With PBE, we obtain for WMoN2 in Pmm2, No. 25 a bulk modulus of 355 GPa.
With PBEsol, we obtain for InSc4N5 in I4/m, No. 87 a bulk modulus of 205 GPa.